Simulation summary

EuAu4Si2 (space group P42/mmc) | PBE+U | formation energy from the elements: -0.4 eV atom⁻¹
TaSiC2 (space group P3m1) | PBEsol | formation energy from the elements: 0.0 eV atom⁻¹
copper(II) sulfate (CuSO$_{4}$) (space group F-43m) | WC | formation energy from the elements: -0.8 eV atom⁻¹ [measured: CuSO4 (chalcocyanite, Pnma): formation enthalpy -184.36 kcal/mol]
Sc$_{3}$Ga$_{2}$AlN$_{6}$ (space group Cm) | r2SCAN | formation energy from the elements: -1.4 eV atom⁻¹
Pb$_{3}$C$_{2}$Ge (space group Imm2) | PBEsol | formation energy from the elements: 1.2 eV atom⁻¹
PZT 50/50 (Pb$_{2}$ZrTiO$_{6}$) (space group P4/mmm) | r2SCAN | formation energy from the elements: -2.6 eV atom⁻¹
NaVSeO$_{4}$ (space group P-3m1) | PBE+U | formation energy from the elements: -1.5 eV atom⁻¹
sodium lanthanum titanate (NaLaTi$_{2}$O$_{6}$) (space group P4/mmm) | PBEsol | formation energy from the elements: -3.1 eV atom⁻¹
In$_{4}$PAsSb$_{2}$ (space group Cm) | PBEsol | formation energy from the elements: -0.1 eV atom⁻¹
YScAl$_{2}$O$_{6}$ (space group P-3m1) | SevenNet-0+D3(BJ) (machine-learned potential) | formation energy from the elements: -3.3 eV atom⁻¹
PtPdSe$_{4}$ (space group P2/m) | PET-OMat-S (machine-learned potential) (remark: doubtful: it includes the strain energy of another functional's geometry) | formation energy from the elements: -0.3 eV atom⁻¹
GeSiCSn (space group P3m1) | MACE-MPA-0 (machine-learned potential) (remark: doubtful: it includes the strain energy of another functional's geometry) | formation energy from the elements: 0.5 eV atom⁻¹
Nb$_{3}$Mn$_{8}$Si (space group P3m1) | PBE | formation energy from the elements: -0.1 eV atom⁻¹
CoPt$_{2}$Ni$_{2}$ (space group Imm2) | PET-OMat-S (machine-learned potential) | formation energy from the elements: 0.0 eV atom⁻¹
KSn$_{2}$PCl$_{6}$ (space group P4/mmm) | PBEsol | formation energy from the elements: -0.6 eV atom⁻¹
CdSnO$_{2}$ (space group P4/nmm) | r2SCAN (remark: doubtful: it includes the strain energy of another functional's geometry) | formation energy from the elements: -1.1 eV atom⁻¹
PtNi$_{3}$AuZn$_{3}$ (space group P-4m2) | PBE | formation energy from the elements: -0.2 eV atom⁻¹
CrFe$_{3}$Ge$_{8}$ (space group C222) | SevenNet-0 (machine-learned potential) (remark: doubtful: it relaxed to a cell whose proportions differ from the given one's by over 8%) | formation energy from the elements: -0.1 eV atom⁻¹
LaScO3 (space group P21/m) | PW91 (remark: doubtful: it includes the strain energy of another functional's geometry) | formation energy from the elements: -3.6 eV atom⁻¹
Sr$_{2}$BiTaO$_{6}$ (space group Amm2) | LDA (remark: doubtful: it includes the strain energy of another functional's geometry) | formation energy from the elements: -2.6 eV atom⁻¹
Mg$_{6}$S$_{3}$SeTe$_{2}$ (space group P3m1) | PBEsol | formation energy from the elements: -1.1 eV atom⁻¹
bismuth tantalate (BiTaO$_{4}$) (space group Cmmm) | r2SCAN | formation energy from the elements: -2.3 eV atom⁻¹
copper indium oxide (CuInO$_{2}$) (space group P4mm) | PBE | formation energy from the elements: -0.7 eV atom⁻¹
GeCSi$_{2}$O$_{8}$ (space group C2) | r2SCAN | formation energy from the elements: -2.1 eV atom⁻¹